Simulation summary

compound, symmetry, theory, remark, result
rhombohedral ordered Zn0.25Cd0.75Te, R3m, revTPSS, doubtful: it includes the strain energy of another functional's geometry, heat of formation -0.35 eV atom⁻¹
tetragonal MnCo2In3, P4/mmm, rVV10, -, computed VBM–CBM gap 0.00 eV